Computed values

1. Ba₂I₂S (space group No. 72), -1.5% uniaxial strain along [010]: DFT-PBE strain energy 0.858 meV atom⁻¹, uniaxial stress (+ tensile, − compressive) -0.396 GPa
2. cubic BaF2 (space group Fm-3m), +1.6% uniaxial strain along [111], other dimensions held: PBE+D3 strain energy 1.331 meV atom⁻¹, uniaxial stress (+ tensile, − compressive) 1.326 GPa
3. ordered Ba₀.₅Sr₀.₅TiO₃ (space group No. 160), +0.75% biaxial strain in the (0001) plane: PET-OMAD-S (machine-learned potential) strain energy 1.360 meV atom⁻¹, average in-plane stress (tensile positive) 2.364 GPa
4. ordered InP₀.₅As₀.₅ (space group No. 160), +2.4% biaxial strain in the (11-20) plane: MACE-MPA-0 (machine-learned potential) strain energy 10.56 meV atom⁻¹, average in-plane stress (tensile positive) 2.454 GPa
5. perovskite barium metastannate, +0.5% uniaxial strain along [111]: vdW-DF2 strain energy 0.232 meV atom⁻¹, uniaxial stress (+ tensile, − compressive) 0.918 GPa
6. Al₄GaN₆Y (space group No. 8), +4.5% biaxial strain in the (100) plane, other dimensions held: MACE-MPA-0 (machine-learned potential) strain energy 52.91 meV atom⁻¹, average in-plane stress (tensile positive) 14.07 GPa
7. CMoW (space group No. 119), +0.8% uniaxial strain along [110]: SevenNet-l3i5 (machine-learned potential) strain energy 0.486 meV atom⁻¹, uniaxial stress (+ tensile, − compressive) 1.495 GPa
8. GaAlP2 (space group Cm), +0.8% biaxial strain in the (001) plane: DFT-PBEsol strain energy 1.180 meV atom⁻¹, average in-plane stress (tensile positive) 1.224 GPa
9. IrPt₃Si₄ (space group No. 6), -3% biaxial strain in the (001) plane: MACE-MPA-0 (machine-learned potential) strain energy 27.23 meV atom⁻¹, average in-plane stress (tensile positive) -10.06 GPa
10. Ag3Cu3Sn2 (space group Pm), +3% shear strain between [010] and [100]: SevenNet-0 (machine-learned potential) strain energy 0.689 meV atom⁻¹, shear stress 0.436 GPa
11. orthorhombic silver aluminium oxide, +2.4% biaxial strain in the (010) plane, other dimensions held: WC strain energy 10.95 meV atom⁻¹, average in-plane stress (tensile positive) 5.519 GPa
12. V6GeSi (space group Pm-3), -0.5% uniaxial strain along [001]: PET-OMat-S (machine-learned potential) strain energy 0.181 meV atom⁻¹, uniaxial stress (+ tensile, − compressive) -0.763 GPa
13. Al₂NP (space group No. 166), +0.75% uniaxial strain along [1-100]: PET-OMat-S (machine-learned potential) strain energy 0.289 meV atom⁻¹, uniaxial stress (+ tensile, − compressive) 0.707 GPa
14. CdGe₂O₇Sn (space group No. 5), -0.8% biaxial strain in the (001) plane: MACE-MPA-0+D3(BJ) (machine-learned potential) strain energy 0.788 meV atom⁻¹, average in-plane stress (tensile positive) -1.207 GPa
15. hafnium(IV) chloride (HfCl₄) (space group No. 13), -2% uniaxial strain along [001]: PET-MAD-S 1.6+D3(BJ) (machine-learned potential) strain energy 1.339 meV atom⁻¹, uniaxial stress (+ tensile, − compressive) -0.770 GPa
16. rock-salt silver monochloride (space group No. 225), +4.5% shear strain between [001] and [110]: PBE+D3 strain energy 0.922 meV atom⁻¹, shear stress 0.307 GPa
17. Mg₅O₆Zn (space group No. 65), +0.5% biaxial strain in the (001) plane: rigid-ion Morse (force field) strain energy 0.473 meV atom⁻¹, average in-plane stress (tensile positive) 1.579 GPa
18. C₈Ta₄W₃Zr (space group No. 160), -2.4% biaxial strain in the (0001) plane: DFT-PBEsol (remark: doubtful) strain energy 22.74 meV atom⁻¹
19. C₂GeMn₆Zn (space group No. 123), +1.5% uniaxial strain along [001]: SevenNet-l3i5 (machine-learned potential) strain energy 1.656 meV atom⁻¹, uniaxial stress (+ tensile, − compressive) 2.879 GPa
20. ordered W₀.₅Mo₀.₅S₂, 2D form, +1% biaxial strain in its plane: GFN1-xTB (tight binding) strain energy 2.295 meV atom⁻¹, average in-plane stress σ_2D (+ tensile, − compressive) 1.184 N/m
21. AsMgO₆V (space group No. 8), -0.75% uniaxial strain along [001]: DFT-PBEsol strain energy 0.256 meV atom⁻¹, uniaxial stress (+ tensile, − compressive) -0.672 GPa
22. Ga₄NP₃ (space group No. 115), +4.5% shear strain between [100] and [001]: PET-OMAD-S (machine-learned potential) strain energy 7.355 meV atom⁻¹, shear stress 2.967 GPa
23. β-iron monoboride, +2.4% biaxial strain in the (001) plane: SevenNet-l3i5 (machine-learned potential) strain energy 9.826 meV atom⁻¹, average in-plane stress (tensile positive) 8.116 GPa
24. Sn2CSi (space group P3m1), +1.2% uniaxial strain along [0001]: PET-OMat-S (machine-learned potential) strain energy 1.066 meV atom⁻¹, uniaxial stress (+ tensile, − compressive) 1.371 GPa